{"compound": "AsGaSc2N4", "space_group": "Pm", "method": "MACE-MPA-0 (machine-learned potential)", "volume [Å^3/atom]": 14}
{"compound": "ordered CdSe₀.₂₅Te₀.₇₅", "space_group": "I4̄2m", "method": "PBEsol", "volume [Å^3/atom]": 32}
{"compound": "LiZnC₁₂", "space_group": "P6/mmm", "system": "-0.8% biaxial strain in the (11-20) plane", "method": "MACE-MPA-0 (machine-learned potential)", "remark": "doubtful: it relaxed to a cell whose proportions differ from the given one's by over 8%", "volume [Å^3/atom]": 12}
{"compound": "ordered IrGe₀.₅Si₀.₅", "space_group": "P2₁/m", "method": "MACE-MPA-0 (machine-learned potential)", "volume [Å^3/atom]": 15}